Co1 Se4 Sr2 (Pc) / r²SCAN / site magnetic moment (max.): 2.17 Bohr magnetons / J<sub>s</sub>: 0.00 T / absolute DOS spin polarization at E<sub>F</sub>: 0.00 % / energy of the lowest non-ferromagnetic order relative to the ferromagnetic state: -19 meV per magnetic atom
Al1 As4 Ga1 Mn2 O16 (C2) / r2SCANh (remark: the magnetic order is undecided) / site magnetic moment (max.): 3.20 Bohr magnetons / J<sub>s</sub>: 0.27 T / energy of the lowest non-ferromagnetic order relative to the ferromagnetic state: 0.0 meV per magnetic atom
Tl2CuF6 (I-4m2) / HSE06 / site magnetic moment (max.): 0.82 Bohr magnetons / J<sub>s</sub>: 0.00 T / energy of the lowest non-ferromagnetic order relative to the ferromagnetic state: -4 meV per magnetic atom
Fe2 O6 W1 (Cmc2<sub>1</sub>) / r2SCAN+U / site magnetic moment (max.): 3.68 Bohr magnetons / J<sub>s</sub>: 0.00 T / energy of the lowest non-ferromagnetic order relative to the ferromagnetic state: -182 meV per magnetic atom
Ni1 O3 Sr1 Zn1 (P4/mmm) / r2SCAN+U (remark: the magnetic order is undecided) / site magnetic moment (max.): 1.04 Bohr magnetons / J<sub>s</sub>: 0.00 T / absolute DOS spin polarization at E<sub>F</sub>: 0.00 % / energy of the lowest non-ferromagnetic order relative to the ferromagnetic state: -1 meV per magnetic atom
Cu2 O6 Ru1 Zr1 (P2/m) / r²SCAN / site magnetic moment (max.): 0.80 Bohr magnetons / J<sub>s</sub>: 0.04 T / absolute DOS spin polarization at E<sub>F</sub>: 17 %
Hg1 Nb1 Se3 (P2<sub>1</sub>) / r2SCAN+rVV10 (remark: the magnetic order is undecided) / site magnetic moment (max.): 0.54 Bohr magnetons / J<sub>s</sub>: 0.08 T / absolute DOS spin polarization at E<sub>F</sub>: 55 % / energy of the lowest non-ferromagnetic order relative to the ferromagnetic state: 0.0 meV per magnetic atom
B3 Co1 Fe3 (Pmc2<sub>1</sub>) / r²SCAN (remark: the magnetic order is undecided) / site magnetic moment (max.): 2.65 Bohr magnetons
Cu2 O4 Ru1 (P2/m) / r²SCAN / site magnetic moment (max.): 0.87 Bohr magnetons / J<sub>s</sub>: 0.00 T / absolute DOS spin polarization at E<sub>F</sub>: 12 %
Fe5 Ga1 Ge2 (I4/mmm) / r²SCAN / site magnetic moment (max.): 2.80 Bohr magnetons / J<sub>s</sub>: 1.52 T / absolute DOS spin polarization at E<sub>F</sub>: 40 % / energy of the lowest non-ferromagnetic order relative to the ferromagnetic state: 64.1 meV per magnetic atom
Co2 Cu1 Y1 (R-3m) / r²SCAN / site magnetic moment (max.): 1.58 Bohr magnetons / J<sub>s</sub>: 0.45 T / absolute DOS spin polarization at E<sub>F</sub>: 22 % / energy of the lowest non-ferromagnetic order relative to the ferromagnetic state: 7 meV per magnetic atom
AgCu2PO4 (P-1) / r2SCAN+rVV10 / site magnetic moment (max.): 0.71 Bohr magnetons / J<sub>s</sub>: 0.00 T / absolute DOS spin polarization at E<sub>F</sub>: 0.00 % / energy of the lowest non-ferromagnetic order relative to the ferromagnetic state: -10 meV per magnetic atom